Calculated properties

Formula  Theory  Remark  Log10 of the desorption rate constant in s⁻¹ (200 °C)  Log10 of the desorption rate constant in s⁻¹ (300 °C)  Log10 of the desorption rate constant in s⁻¹ (400 °C)
AlHF2 adsorbed on Al-terminated Ni2Al3(10-11)  detailed balance with unit sticking on r2SCAN+rVV10//rev-vdW-DF2  the same calculation in rev-vdW-DF2 missed its lab check on binding energies  -9.7  -5.0  -1.8